With r2SCAN, we obtain for Mn substitution for Si at the (110) TB in MnP-type NiSi (substituting for Si 1.0 Å from the boundary plane, one solute atom per 0.68 nm²) (remark: not checked against measurements) a segregation energy from substitutional solution in the NiSi bulk (negative when the solute is bound) of 0.03 eV.

With r2SCAN, we obtain for S substituting for Si at the coincidence interface of Pnma NiSi(010) with Ta-terminated WC-type TaN(0001) (substituting on the most open Si site, one solute atom per 1.42 nm², matched at 5:19 surface cells, rotated by 7.4°, TaN strained by 3.5% and -3%) (remark: not checked against measurements; an idealized interface, with no sites tried inside the TaN) a segregation energy from substitutional solution in the NiSi bulk (negative when the solute is bound) of -0.68 eV.